DFT results

crystal	space group	method	formation energy [eV per atom]
NiBaO2	#63	r2SCAN+rVV10	-2.11